thermal ALD of PtSi on Si-terminated PtSi(011) (axes b < a < c) from Pt(acac)2, then SiCl4, then H2, doses: 10 Pa for 2 s then 100 Pa for 10 s then 100 Pa for 10 s, with 5 s purges, acac: acetylacetonate by a mean-field microkinetic model on optB88-vdW//rev-vdW-DF2 (worse than guessing on published processes) (remark: this model missed its lab check; the model has no sink for the precursor's carbon, so any that stays limits growth; saturation is unsure, as dense layers rebuild the surface; no growth of PtSi, with solid SiO2 favoured; that may be false, as this functional puts deposition too far uphill) => net areal density of Pt atoms added per cycle at 100 °C 0.00 atoms/nm², net areal density of Si atoms added per cycle at 100 °C 0.00 atoms/nm², net areal density of Pt atoms added per cycle at 300 °C 0.00 atoms/nm², net areal density of Si atoms added per cycle at 300 °C 0.00 atoms/nm²